Simulation summary

conversion of adsorbed CH3 and adsorbed oxygen into adsorbed CH2 and adsorbed OH on Ru(10-15); harmonic transition-state theory on optB88-vdW//rev-vdW-DF2 (remark: the same calculation in rev-vdW-DF2 missed its lab check on barriers); log10 of the site-normalized forward rate constant in s⁻¹ at unit coverages, 200 °C: -2.4; log10 of the site-normalized forward rate constant in s⁻¹ at unit coverages, 300 °C: 0.2; log10 of the site-normalized forward rate constant in s⁻¹ at unit coverages, 400 °C: 2.0; common logarithm of the rate constant of the back reaction in s⁻¹ per site, at 300 °C and unit coverages: 3.3
reaction RuCp2* → Ru(cyclo[CCHCHCHCH])(Cp)* + H* on Al-terminated RuAl(100) precovered with 5.0 C2H5 per nm², 1.61 nm² cell; harmonic transition-state theory on rev-vdW-DF2 (remark: this method missed its lab check on clean surfaces' barriers; may be too fast, as any rise to the separated fragments isn't counted); log₁₀ of the forward rate constant kf (s⁻¹) at 200 °C: -8.3; log₁₀ of the forward rate constant kf (s⁻¹) at 300 °C: -4.8; log₁₀ of the forward rate constant kf (s⁻¹) at 400 °C: -2.3; log10(reaction probability per collision from the gas) at 300 °C, site blocking by the layer ignored: -17.3